r2SCAN gives boundary diffusion of Mg in hcp Ru along the (11-21)[1-100] symmetric tilt boundary (remark: this method missed its lab check) an energy of the segregated solute minus that at its most stable site in bulk Ru of -0.61 eV.